Simulation summary

compound & symmetry & method & remark & ΔH$_{mix}$ relative to InGa$_2$Te$_2$Se (Cm) and InGa$_2$S$_2$Se (Cm) [meV atom⁻¹] \\
\hline
In$_2$Ga$_4$TeS$_3$Se$_2$ & Cm, no. 8 & DFT-LDA & doubtful: it includes the strain energy of another functional's geometry & 9.574 \\